DFT results

According to r²SCAN, ScAgIn2 [P4/mmm, No. 123] has a ρλ along the worst axis of 12.3 ×10⁻¹⁶ Ω m².
According to r²SCAN, Ta3RhIr2 [P4/mmm, No. 123] has a ρλ along the worst axis of 8.12 ×10⁻¹⁶ Ω m².
According to r²SCAN, IrPd12Pt3 [P4/mmm, No. 123] has a ρλ along the worst axis of 9.31 ×10⁻¹⁶ Ω m² and a current spin polarisation P of -9 %.
According to r²SCAN, Ba3Au2Al2 [Immm] has a ρλ along the worst axis of 46.1 ×10⁻¹⁶ Ω m².